DFT results

With optB86b-vdW, we obtain for BP on WSSe (S-W-Se from the bottom) in AbA Ca stacking (stacking listed bottom to top, anions in uppercase, layers strained to a common in-plane lattice constant) (remark: not checked against measurements; sensitive to the choice of valence shells) an energy difference from the AbA Bc stacking of 46.38 meV per unit cell and a van der Waals gap (distance between facing atomic planes) of 3.667 Å.